Simulation summary

formula, symmetry, functional, result
La₃FeO₆, Cmc2₁, PBE+U, net magnetic moment μ 0.5 μB/atom
K₃AsS₄ (potassium thioarsenate), I-42m, HSE06, calculated E_gap 3.4 eV